bare tungsten(110), reaction HfCp2Cl2 → Hf(C5H5)2Cl* + Cl* (HfCp2Cl2 = dichlorobis(cyclopentadienyl)hafnium) at a full inhibitor layer of (dimethylamino)trimethylsilane (bound by SiMe3(NMe2) → SiC5H14N* + ½ H2; 2.0 per nm²), 1.48 nm² cell by rev-vdW-DF2//r2SCAN+rVV10 (remark: not checked against measurements; its electronic state is in doubt; the inhibitors move aside, over an unknown barrier) => energy of the transition state with respect to the separated reactants 0.71 eV, ETS − EIS, with the adsorbed state as initial state (IS) 1.21 eV
clean TiN (100) facet, reaction MoCp2H2 → C10H11Mo* + H* (by C-H scission, with the H going to the surface's N; MoCp2H2 = bis(cyclopentadienyl)dihydridomolybdenum), 1.16 nm² cell by rev-vdW-DF2//r2SCAN+rVV10 (remark: r2SCAN+rVV10 missed its lab check on barriers; a higher saddle may lie on the way; crowded by its periodic images) => energy of the transition state with respect to the separated reactants -0.55 eV
a-Si3N4 with 4.3 NH2/nm² and 4.3 NH/nm², reaction [C5H7O2]* + Hf(NMe2)4 → NMe2* + [C5H7O2]Hf(NMe2)3 (Hf(NMe2)4 = tetrakis(dimethylamido)hafnium) at a full inhibitor layer of acetylacetone (enol) (bound by Hacac + NH2* → C5H7O2* + NH3; 3.4 per nm²), less one molecule per cell,, 1.16 nm² cell by HSE06-D3(BJ)//r2SCAN+rVV10 (remark: not checked against measurements; from a constrained structure, not a true saddle; its edge-sharing tetrahedra may be unusually reactive; one patch of a glass that a learned potential made; the slab has a lower form) => energy of the transition state with respect to the separated reactants 3.21 eV, ETS − EIS, with the adsorbed state as initial state (IS) 4.14 eV
amorphous Al2O3 with 7.2 OH per nm², reaction O-H* + MoCl5 → O-MoCl4* + HCl at a full inhibitor layer of isopropanol (bound by iPrOH + OH* → C3H7O* + H2O; 3.6 per nm²), less one molecule per cell,, 1.11 nm² cell by rev-vdW-DF2//r2SCAN+rVV10 (remark: not checked against measurements; one patch of a glass that a learned potential made; the slab has a lower form) => energy of the transition state with respect to the separated reactants -0.08 eV, ETS − EIS, with the adsorbed state as initial state (IS) 0.72 eV, ΔETS, inhibited minus uninhibited surface, each at its best site 0.94 eV, ΔEr for forming the adsorbed products from the non-interacting reactants -0.78 eV, energy of the separated products relative to the separated reactants -0.61 eV
amorphous SiO2 with 4.1 OH per nm², reaction O-H* + Hf(NMe2)4 → O-Hf(NMe2)3* + HNMe2 (Hf(NMe2)4 = tetrakis(dimethylamido)hafnium) at a full inhibitor layer of (3-aminopropyl)triethoxysilane (bound by APTES + H* → SiC7H18NO2* + C2H6O; 1.4 per nm²), 1.45 nm² cell by HSE06-D3(BJ)//r2SCAN+rVV10 (remark: not checked against measurements; from a constrained structure, not a true saddle; one patch of a glass that a learned potential made; the slab has a lower form) => energy of the transition state with respect to the separated reactants -0.21 eV, ETS − EIS, with the adsorbed state as initial state (IS) 0.52 eV
bare Ru(0001), reaction [C4H9S]* + MoCl5 → Cl* + [C4H9S]MoCl4 at a full inhibitor layer of butanethiol (bound by BuSH → C4H9S* + ½ H2; 5.7 per nm²), 1.57 nm² cell by r2SCAN+rVV10 (remark: not checked against measurements; the top may be a constrained point on the way into the layer) => energy of the transition state with respect to the separated reactants 0.49 eV
wurtzite CoO(0001) with 5.7 bridging OH per nm² (a model of cobalt's native oxide), reaction MoCl5 → MoCl4* + Cl* at a full inhibitor layer of acetic acid (bound by AcOH + OH* → C2H3O2* + H2O; 5.7 per nm²), 1.40 nm² cell by rev-vdW-DF2//r2SCAN+rVV10 (remark: not checked against measurements; a higher saddle may lie on the way; from a constrained structure, not a true saddle; its electronic state is in doubt; the constraint may raise the top; this method nearly closes the oxide's gap) => energy of the transition state with respect to the separated reactants 1.98 eV, ΔETS, inhibited minus uninhibited surface, each at its best site 5.70 eV
Si27C18O45H54 model of organosilicate glass (SiCOH) with a methyl-to-silicon ratio of 2:3, reaction Si-O + CH3OH → Si-OCH3 + H-O of one molecule with one Si-O bond, mean over 3 typical bonds by r2SCAN+rVV10 (remark: barely checked against measurements; the glass is a bond-switching model; probably about 0.2 eV too low, to judge by coupled cluster on molecules) => energy of the transition state with respect to the separated reactants (free molecule and glass) 1.29 eV, ETS − E(lowest state of the molecule beside the bond) 1.79 eV
bare copper(111), reaction Hf(OiPr)4 → Hf(OiPr)3* + OiPr* (Hf(OiPr)4 = tetraisopropoxohafnium) at a full inhibitor layer of butanethiol (bound by BuSH → C4H9S* + ½ H2; 6.1 per nm²), 1.48 nm² cell by rev-vdW-DF2//r2SCAN+rVV10 (remark: not checked against measurements; a structure isn't fully relaxed; a surface atom is drawn up, over an unknown barrier; from a constrained structure, not a true saddle; its electronic state is in doubt) => energy of the transition state with respect to the separated reactants 3.59 eV, ETS − EIS, with the adsorbed state as initial state (IS) 4.24 eV, ΔETS, inhibited minus uninhibited surface, each at its best site 4.39 eV
amorphous Si36N22C28H54 (SiCN:H, [H] = 39 at.%), reaction Si-C + H2O → Si-OH + H-C of one molecule with one Si-C bond, at one 1.89 Å bond picked as typical, with the attacked Si bonded to 3 N and 1 C, and the leaving C to 2 H and 2 Si at angles of 107°, 110° and 115° to the bond by PBE0-D3(BJ) on r2SCAN+rVV10 geometries (remark: barely checked against measurements; the glass is a bond-switching model; probably about 0.2 eV too low, to judge by coupled cluster on molecules) => energy of the transition state with respect to the separated reactants (free molecule and glass) 2.50 eV, ETS − E(lowest state of the molecule beside the bond) 2.91 eV
amorphous TiO2 with 4.1 OH/nm², reaction O-H* + HfCl4 → O-HfCl3* + HCl at a full inhibitor layer of trimethoxy(propyl)silane (bound by Si(nPr)(OMe)3 + H* → SiC5H13O2* + CH4O; 2.0 per nm²), less one molecule per cell,, 1.46 nm² cell by r2SCAN+rVV10 (remark: not checked against measurements; an unconfirmed saddle; one patch of a glass that a learned potential made) => energy of the transition state with respect to the separated reactants -1.21 eV, ETS − EIS, with the adsorbed state as initial state (IS) 0.61 eV, ΔETS, inhibited minus uninhibited surface, each at its best site 0.26 eV
bare C54-TiSi2(001) slab, reaction HfCp2Cl2 → Hf(C5H5)Cl2* + C5H5* (with further changes of bonds; HfCp2Cl2 = dichlorobis(cyclopentadienyl)hafnium), 1.57 nm² cell by optB88-vdW//r2SCAN+rVV10 (remark: r2SCAN+rVV10 missed its lab check on barriers; a higher saddle may lie on the way; other bonds change too; the saddle may be that of another motion; the slab has a lower form) => energy of the transition state with respect to the separated reactants -2.39 eV, greatest barrier out of a local minimum on the reaction path 0.02 eV
amorphous HfO2 with 6.7 OH/nm², reaction O-H* + HfCp(NMe2)3 → O-Hf(C5H5)(NMe2)2* + HNMe2 (HfCp(NMe2)3 = (cyclopentadienyl)tris(dimethylamido)hafnium) at a full inhibitor layer of iodoethane (bound by EtI → C2H5* + I*; 1.7 per nm²), less one molecule per cell,, 1.19 nm² cell by rev-vdW-DF2//r2SCAN+rVV10 (remark: not checked against measurements; one patch of a glass that a learned potential made) => energy of the transition state with respect to the separated reactants -0.63 eV, ETS − EIS, with the adsorbed state as initial state (IS) 0.50 eV, ΔETS, inhibited minus uninhibited surface, each at its best site 0.77 eV, ΔEr for forming the adsorbed products from the non-interacting reactants -0.96 eV, energy of the separated products relative to the separated reactants -0.86 eV
bare molybdenum(110), reaction Mo(MeCp)(CO)2(NO) → O* + C8H7MoNO2* (Mo(MeCp)(CO)2(NO) = dicarbonyl(methylcyclopentadienyl)(nitrosyl)molybdenum) at a full inhibitor layer of bis(dimethylamino)dimethylsilane (bound by SiMe2(NMe2)2 → SiC6H17N2* + ½ H2; 2.0 per nm²), 1.54 nm² cell by r2SCAN+rVV10 (remark: not checked against measurements; from a constrained structure, not a true saddle; the inhibitors move aside, over an unknown barrier; the top may be a constrained point on the way into the layer) => energy of the transition state with respect to the separated reactants -0.28 eV, ΔETS, inhibited minus uninhibited surface, each at its best site 6.50 eV